Computed values

crystal, case, method, remark, result
clean tungsten (110) surface, "reaction SiMe2(tBu)(NMe2) → C8H20NSi* + H* (by C-H scission; SiMe2(tBu)(NMe2) = (tert-butyl)(dimethylamino)dimethylsilane), 1.13 nm² cell, gas at 10 Pa", transition-state theory on r²SCAN+rVV10, this method missed its lab check on sticking probabilities, "Arrhenius activation energy of the reaction from the adsorbed state at 250 °C 0.25 eV; log10 of the prefactor of the reaction from the adsorbed state in s⁻¹ at 250 °C 12.5; log10 of the rate constant from the adsorbed state in s⁻¹ at 250 °C 10.1; decadic logarithm of the reverse reaction rate constant, k in s⁻¹, at 250 °C -1.2; log10 of the reactive sticking coefficient at 250 °C 0.0"
a-HfO2 with a surface OH coverage of 6.7 per nm², "reaction Hf(NO3)4 → Hf(NO3)3* + NO3* at a full inhibitor layer of (dimethylamino)trimethylsilane (bound by SiMe3(NMe2) + H* → SiC3H9* + C2H7N; 2.5 per nm²), less one molecule per cell,, 1.19 nm² cell, gas at 10 Pa", transition-state theory on r²SCAN+rVV10, not checked against measurements; one patch of a glass that a learned potential made; with estimated vibrations, "Arrhenius activation energy of the reaction from the adsorbed state at 250 °C 0.43 eV; log10 of the prefactor of the reaction from the adsorbed state in s⁻¹ at 250 °C 13.1; log10 of the rate constant from the adsorbed state in s⁻¹ at 250 °C 8.9; decadic logarithm of the reverse reaction rate constant, k in s⁻¹, at 250 °C 7.8; log10(forward TOF / s⁻¹) at 250 °C, without the back reaction 4.0"
bare Ru(0001), "reaction HfCl4 → HfCl3* + Cl* at a full inhibitor layer of 1-octanethiol (bound by OctSH → C8H17S* + ½ H2; 5.7 per nm²), less one molecule per cell,, 1.57 nm² cell, gas at 10 Pa", transition-state theory on optB88-vdW//r²SCAN+rVV10, "not checked against measurements; from a constrained structure, not a true saddle; the reference layer relaxed to a lower form; the top may be a constrained point on the way into the layer; with estimated vibrations", "Arrhenius activation energy of the reaction from the adsorbed state at 250 °C 1.45 eV; log10 of the rate constant from the adsorbed state in s⁻¹ at 250 °C -1.9; decadic logarithm of the reverse reaction rate constant, k in s⁻¹, at 250 °C -6.6; log10 of the reactive sticking coefficient at 250 °C -14.9"
bare (100) face of TiN, "reaction [CH3O3S]* + MoO2Cl2 → Cl* + [CH3O3S]MoO2Cl* at a full inhibitor layer of methanesulfonic acid (bound by MeSO3H → CH3SO3* + ½ H2; 5.6 per nm²), 1.78 nm² cell, gas at 10 Pa", transition-state theory on optB88-vdW//r²SCAN+rVV10, "not checked against measurements; from a constrained structure, not a true saddle; its electronic state is in doubt; with estimated vibrations", Arrhenius activation energy of the reaction from the adsorbed state at 400 °C 4.61 eV; log10 of the rate constant from the adsorbed state in s⁻¹ at 400 °C -23.9
a-SiO2 with a surface OH coverage of 4.1 per nm², "reaction O-H* + GaCl3 → O-GaCl2* + HCl at a full inhibitor layer of (dimethylamino)trimethylsilane (bound by SiMe3(NMe2) + H* → SiC3H9* + C2H7N; 2.8 per nm²), 1.45 nm² cell, gas at 10 Pa", transition-state theory on r²SCAN+rVV10, not checked against measurements; includes a rearrangement of the surface; one patch of a glass that a learned potential made; the slab has a lower form; with estimated vibrations, "Arrhenius activation energy of the reaction from the adsorbed state at 250 °C 0.79 eV; log10 of the prefactor of the reaction from the adsorbed state in s⁻¹ at 250 °C 13.1; log10 of the rate constant from the adsorbed state in s⁻¹ at 250 °C 5.5; decadic logarithm of the reverse reaction rate constant, k in s⁻¹, at 250 °C 11.2; log10 of the reactive sticking coefficient at 250 °C -5.8"
a-Si3N4 surface bearing 4.3 NH2 groups and 4.3 NH groups per nm², "reaction Ru(tmm)(CO)3 → Ru(tmm)(CO)2* + CO (Ru(tmm)(CO)3 = tricarbonyl(trimethylenemethane)ruthenium) at a full inhibitor layer of pinacolborane (bound by HBpin + H* → BC6H12O2* + H2; 1.7 per nm²), less one molecule per cell,, 1.16 nm² cell, gas at 10 Pa", transition-state theory on r²SCAN+rVV10, not checked against measurements; an unconfirmed saddle; its edge-sharing tetrahedra may be unusually reactive; one patch of a glass that a learned potential made; the slab has a lower form; with estimated vibrations, "Arrhenius activation energy of the reaction from the adsorbed state at 250 °C 1.69 eV; log10 of the prefactor of the reaction from the adsorbed state in s⁻¹ at 250 °C 13.6; log10 of the rate constant from the adsorbed state in s⁻¹ at 250 °C -2.6; decadic logarithm of the reverse reaction rate constant, k in s⁻¹, at 250 °C 4.1; log10 of the reactive sticking coefficient at 250 °C -13.6"
bare Cu(111), "reaction Ru(PhEt)(Et-chd) → Ru(Et-chd)* + PhEt* (Ru(PhEt)(Et-chd) = (1-ethyl-1,4-cyclohexadiene)(ethylbenzene)ruthenium) at a full inhibitor layer of 3-hexyne (bound by hexyne → C6H9* + ½ H2; 2.7 per nm²), less one molecule per cell,, 1.48 nm² cell, gas at 10 Pa", transition-state theory on rev-vdW-DF2//r²SCAN+rVV10, "not checked against measurements; from a constrained structure, not a true saddle; the inhibitors move aside, over an unknown barrier; with estimated vibrations", "Arrhenius activation energy of the reaction from the adsorbed state at 250 °C 1.08 eV; log10 of the rate constant from the adsorbed state in s⁻¹ at 250 °C 3.6; decadic logarithm of the reverse reaction rate constant, k in s⁻¹, at 250 °C 9.0; log10(forward TOF / s⁻¹) at 250 °C, without the back reaction -3.6"
hydrogen-terminated silicon (110) surface with one H atom on each topmost Si, "reaction Si-H* + RuCp2 → Si-Ru(C5H5)* + CpH (RuCp2 = bis(cyclopentadienyl)ruthenium), 1.25 nm² cell, gas at 10 Pa", transition-state theory on rev-vdW-DF2//r²SCAN+rVV10, this method missed its lab check on sticking probabilities, "Arrhenius activation energy of the reaction from the adsorbed state at 250 °C 2.23 eV; log10 of the rate constant from the adsorbed state in s⁻¹ at 250 °C -8.3; decadic logarithm of the reverse reaction rate constant, k in s⁻¹, at 250 °C 11.2; log10 of the reactive sticking coefficient at 250 °C -21.5"